First-principles data

r2SCAN+rVV10 run on bare Si(001) slab with the (2×1) reconstruction, gain peak (mostly the symmetric Si-H stretch of SiH2 bonded to two Si) in the infrared difference spectrum (after less before, reacting groups only, field normal to the surface, 20 cm-1 line width) of the step SiH2(g) → SiH2* (at the two atoms of one dimer (bare Si and bare Si)), A_cell = 2.4 nm² (remark: not checked against measurements; this method's intensities are noisy on Si and Ge, and weak ones by twofold or more; the product may have lower forms) finished: IR intensity gained per cell (single-line equivalent at equal height) = 36 km/mol